Simulation summary

| Formula | Case | Method | Remark | Result |
|---|---|---|---|---|
| gallium zinc oxide (amorphous, 1 Ga per 2 Zn) | O atom (bonded to 4 Zn at 1.94 to 2.03 Å), pristine structure from quench run 5 | LAK on r²SCAN geometries | such values missed their lab check; a learned potential made the glass | C_Q (e²qQ/h) of ¹⁷O 1.25 MHz |
| vapor-phase conversion of SiHBr₃ and BH₃ into SiH₂Br₂ and BH₂Br by exchange of ligands | - | transition-state theory with Eckart tunneling on PBE0-D3(BJ)//ωB97X-D3(BJ) | not checked against measurements | base-10 logarithm of the limiting high-pressure rate constant k_∞ in cm³ molecule⁻¹ s⁻¹ at 100 °C -17.6; base-10 logarithm of the limiting high-pressure rate constant k_∞ in cm³ molecule⁻¹ s⁻¹ at 200 °C -16.7; base-10 logarithm of the limiting high-pressure rate constant k_∞ in cm³ molecule⁻¹ s⁻¹ at 300 °C -16.1; base-10 logarithm of the limiting high-pressure rate constant k_∞ in cm³ molecule⁻¹ s⁻¹ at 400 °C -15.6 |
| the gas-phase oxidative addition NbCp(CO)3 + CH3CH2I → Nb(C2H5)CpI(CO)3 | - | r²SCAN-D4//ωB97X-D3(BJ) | the same calculation in ωB97M-V missed its lab check on transition metals' reaction enthalpies | molar reaction enthalpy Δ_rH at T = 298 K -139.4 kJ/mol |
| monoclinic Ga₂O₃ | O vacancy defect next to Be on the Ga site, charge -1, on the O site with 3 Ga at 1.84 to 1.94 Å and the Ga site with 6 O at 1.94 to 2.07 Å, atom: O with 1 Be at 1.61 Å and 3 Ga at 1.88 to 2.14 Å, 1.6 Å from the defect | r2SCAN | the vacancy's electrons may be shared out unevenly | ground-state q_Bader(O) -1.44 e; Bader charge difference Δq of O (defective minus pristine crystal) -0.13 e |
| hydroxylated (1̄11) surface of monoclinic ZrO₂ with 4.5 bridging OH groups per nm² | C atom (in C16H41HfN4; bonded to 3 H and C; one of 8 alike) of reacted Hf(NEt2)4 (turned into C16H41HfN4 (with H from the slab, on O)), areal coverage of 0.56 per square nanometer | HSE06 ΔSCF on r²SCAN+rVV10 geometries | its lab check passed, but had no case like this; other products may be lower | C 1s binding energy (referenced to the vacuum level of the adsorbate-free surface, calibrated to one measured line) 289.68 eV |
| CuCl₂(001) slab | reaction Cu(dmae)* + Cl* → Cu vacancy + CuCl(dmae)(g) (dmae = 2-dimethylaminoethoxide) at a top Cu atom (originally bonded to 4 Cl), simulation cell with a 1.67 nm² cross-section parallel to the surface | r²SCAN+rVV10 | not checked against measurements; a lower magnetic state may exist | desorption energy of the volatile etch product 3.14 eV |
| a-In–Ga–Zn–O with cation ratio In:Ga:Zn = 4:1:1 | Ga atom (neighbours O at 1.91, 1.94, 2.01 and 2.08 Å; H at 1.55 Å; nearest metal In at 3.04 Å; 1.55 Å from the defect) at interstitial H (charge -1; as H on metal; nearest metals Ga at 1.6 Å, In at 2.8 Å, In at 3.1 Å, In at 3.3 Å and Ga at 3.3 Å) | r²SCAN ΔSCF | not checked against measurements; a learned potential made the glass; usually not the lowest form at this charge; without the cell's charged background, about 0.2 eV higher per unit of positive charge | Ga 2p core-level binding energy shift relative to the Ga average in the defect-free film -0.70 eV |
| 0.5 ML O(3-fold hollow)/Mo(110)-(2×1) | C atom (bonded to 2 H and 2 C; one of 2 alike) of intact adsorbed butanal, areal coverage of 0.89 per square nanometer | PBEsol ΔSCF on r²SCAN+rVV10 geometries | not checked against measurements | core-level C 1s binding-energy shift (relative to C bonded to 2 H and 2 C in gaseous butanal, a mean over 2 such atoms, after adding the adsorbate-free surface's work function) -1.50 eV |